DFT results

| Formula | Space group | Method | Remark | Result |
|---|---|---|---|---|
| Bi5Fe2O12 | C2/m | DFT-r2SCAN | only rough, in a semimetal | second-highest principal plasma energy divided by the highest 0.64 |
| GaGe$_{3}$La$_{2}$Pd$_{4}$ | P$\bar{4}$m2, #115 | DFT-r2SCAN | - | second-highest principal plasma energy divided by the highest 1; flat-surface solar absorptance 39 %; daylight transmittance at a film thickness of 10 nm 38 %; Q$_{LSP}$ (−ε′/ε″) at 800 nm 0.69; 800 nm reflectivity 66 %; 800 nm reflectivity contrast between light polarizations 10 points |
| BNb$_{5}$Si$_{3}$ | P6$_{3}$/mcm, #193 | DFT-r2SCAN | - | second-highest principal plasma energy divided by the highest 0.87; flat-surface solar absorptance 41 %; daylight transmittance at a film thickness of 10 nm 22 %; Q$_{LSP}$ (−ε′/ε″) at 300 nm 0.00; 300 nm reflectivity 46 %; 300 nm reflectivity contrast between light polarizations 1 points |
| Co$_{4}$FeGa | C2/m, #12 | DFT-r2SCAN | - | second-highest principal plasma energy divided by the highest 0.99; flat-surface solar absorptance 35 %; daylight transmittance at a film thickness of 200 nm 0.00 %; Q$_{LSP}$ (−ε′/ε″) at 555 nm 0.24; 555 nm reflectivity 54 %; 555 nm reflectivity contrast between light polarizations 3 points |
| orthorhombic GeNi | - | r2SCAN+rVV10 | - | second-highest principal plasma energy divided by the highest 0.96; flat-surface solar absorptance 44 %; daylight transmittance at a film thickness of 10 nm 21 %; Q$_{LSP}$ (−ε′/ε″) at 633 nm 0.00; 633 nm reflectivity 56 %; 633 nm reflectivity contrast between light polarizations 12 points |
| Co$_{4}$Ge$_{6}$Mn$_{3}$ | Cmm2, #35 | DFT-r2SCAN | - | second-highest principal plasma energy divided by the highest 0.52; flat-surface solar absorptance 45 %; daylight transmittance at a film thickness of 200 nm 0.00 %; Q$_{LSP}$ (−ε′/ε″) at 555 nm 0.00; 555 nm reflectivity 50 %; 555 nm reflectivity contrast between light polarizations 13 points |
| γ''-NbNi$_{3}$ | I4/mmm, #139 | DFT-r2SCAN | - | second-highest principal plasma energy divided by the highest 1; flat-surface solar absorptance 42 %; daylight transmittance at a film thickness of 10 nm 10.4 %; Q$_{LSP}$ (−ε′/ε″) at 555 nm 0.00; 555 nm reflectivity 60 %; 555 nm reflectivity contrast between light polarizations 5 points |
| InLi$_{2}$Pd | F$\bar{4}$3m, #216 | DFT-r2SCAN | - | second-highest principal plasma energy divided by the highest 1; flat-surface solar absorptance 18 %; daylight transmittance at a film thickness of 10 nm 60 %; Q$_{LSP}$ (−ε′/ε″) at 350 nm 0.36; 350 nm reflectivity 37 %; 350 nm reflectivity contrast between light polarizations 0 points |
| La$_{2}$MgN$_{2}$ | I4/mmm, #139 | DFT-r2SCAN | - | second-highest principal plasma energy divided by the highest 0.53; flat-surface solar absorptance 57 %; daylight transmittance at a film thickness of 10 nm 65 %; Q$_{LSP}$ (−ε′/ε″) at 633 nm 0.00; 633 nm reflectivity 43 %; 633 nm reflectivity contrast between light polarizations 60 points |
| Ga$_{2}$OSc$_{4}$ | I4/mmm, #139 | DFT-r2SCAN | - | second-highest principal plasma energy divided by the highest 0.83; flat-surface solar absorptance 47 %; daylight transmittance at a film thickness of 10 nm 32 %; Q$_{LSP}$ (−ε′/ε″) at 633 nm 0.00; 633 nm reflectivity 49 %; 633 nm reflectivity contrast between light polarizations 9 points |
| SnYZr$_{2}$ | Cmcm, #63 | DFT-r2SCAN | - | second-highest principal plasma energy divided by the highest 0.73; flat-surface solar absorptance 45 %; daylight transmittance at a film thickness of 200 nm 0.00 %; Q$_{LSP}$ (−ε′/ε″) at 555 nm 0.00; 555 nm reflectivity 53 %; 555 nm reflectivity contrast between light polarizations 7 points |
| N$_{4}$Ta$_{2}$Zr | Cmcm, #63 | DFT-r2SCAN | - | second-highest principal plasma energy divided by the highest 0.82; flat-surface solar absorptance 57 %; daylight transmittance at a film thickness of 10 nm 56 %; Q$_{LSP}$ (−ε′/ε″) at 633 nm 0.00; 633 nm reflectivity 37 %; 633 nm reflectivity contrast between light polarizations 30 points |
| LaTe$_{2}$ | Pma2, #28 | r2SCAN+rVV10 | only rough, in a semimetal | second-highest principal plasma energy divided by the highest 0.73 |
| CoGa$_{3}$GeY | I4mm, #107 | DFT-r2SCAN | - | second-highest principal plasma energy divided by the highest 1; flat-surface solar absorptance 43 %; daylight transmittance at a film thickness of 10 nm 19 %; Q$_{LSP}$ (−ε′/ε″) at 633 nm 0.00; 633 nm reflectivity 55 %; 633 nm reflectivity contrast between light polarizations 13 points |
| GaGe$_{3}$Sr$_{3}$ | Imm2, #44 | DFT-r2SCAN | - | second-highest principal plasma energy divided by the highest 0.58; flat-surface solar absorptance 58 %; daylight transmittance at a film thickness of 10 nm 35 %; Q$_{LSP}$ (−ε′/ε″) at 633 nm 0.00; 633 nm reflectivity 34 %; 633 nm reflectivity contrast between light polarizations 14 points |
| CNi$_{2}$W$_{4}$ | Fd$\bar{3}$m, #227 | DFT-r2SCAN | - | second-highest principal plasma energy divided by the highest 1; flat-surface solar absorptance 42 %; daylight transmittance at a film thickness of 200 nm 0.00 %; Q$_{LSP}$ (−ε′/ε″) at 555 nm 0.00; 555 nm reflectivity 56 %; 555 nm reflectivity contrast between light polarizations 0 points |
| Co$_{3}$Ni$_{13}$ | Im$\bar{3}$m, #229 | r2SCAN+rVV10 | - | second-highest principal plasma energy divided by the highest 1; flat-surface solar absorptance 26 %; Q$_{LSP}$ (−ε′/ε″) at 800 nm 0.69; 800 nm reflectivity 73 %; 800 nm reflectivity contrast between light polarizations 0 points |
| La$_{4}$STe$_{3}$ | R$\bar{3}$m, #166 | r2SCAN+rVV10 | - | second-highest principal plasma energy divided by the highest 1; flat-surface solar absorptance 51 %; daylight transmittance at a film thickness of 10 nm 72 %; Q$_{LSP}$ (−ε′/ε″) at 633 nm 0.00; 633 nm reflectivity 23 %; 633 nm reflectivity contrast between light polarizations 0 points |
| Co$_{2}$ErSi$_{2}$ | I4/mmm, #139 | DFT-r2SCAN | - | second-highest principal plasma energy divided by the highest 0.68; flat-surface solar absorptance 45 %; daylight transmittance at a film thickness of 10 nm 38 %; Q$_{LSP}$ (−ε′/ε″) at 633 nm 0.22; 633 nm reflectivity 50 %; 633 nm reflectivity contrast between light polarizations 25 points |
| Sc3TiPd4 | P4/mmm | DFT-r2SCAN | - | second-highest principal plasma energy divided by the highest 1; flat-surface solar absorptance 38 %; daylight transmittance at a film thickness of 10 nm 58 %; Q$_{LSP}$ (−ε′/ε″) at 633 nm 0.91; 633 nm reflectivity 60 %; 633 nm reflectivity contrast between light polarizations 1 points |
| Cl$_{3}$La$_{3}$S | I4$_{1}$32, #214 | DFT-r2SCAN | - | second-highest principal plasma energy divided by the highest 1; flat-surface solar absorptance 49 %; daylight transmittance at a film thickness of 10 nm 66 %; Q$_{LSP}$ (−ε′/ε″) at 633 nm 0.74; 633 nm reflectivity 52 %; 633 nm reflectivity contrast between light polarizations 0 points |
| MgNa$_{2}$Tl | F$\bar{4}$3m, #216 | DFT-r2SCAN | - | second-highest principal plasma energy divided by the highest 1; flat-surface solar absorptance 36 %; daylight transmittance at a film thickness of 200 nm 0.00 %; Q$_{LSP}$ (−ε′/ε″) at 555 nm 0.99; 555 nm reflectivity 72 %; 555 nm reflectivity contrast between light polarizations 0 points |
| N$_{5}$Zr$_{8}$ | P$\bar{4}$m2, #115 | DFT-r2SCAN | - | second-highest principal plasma energy divided by the highest 0.73; flat-surface solar absorptance 41 %; daylight transmittance at a film thickness of 10 nm 28 %; Q$_{LSP}$ (−ε′/ε″) at 633 nm 0.20; 633 nm reflectivity 55 %; 633 nm reflectivity contrast between light polarizations 4 points |
| Ni$_{5}$Si | Cmmm, #65 | DFT-r2SCAN | - | second-highest principal plasma energy divided by the highest 0.88; flat-surface solar absorptance 32 %; daylight transmittance at a film thickness of 10 nm 20 %; Q$_{LSP}$ (−ε′/ε″) at 250 nm 0.00; 250 nm reflectivity 30 %; 250 nm reflectivity contrast between light polarizations 1 points |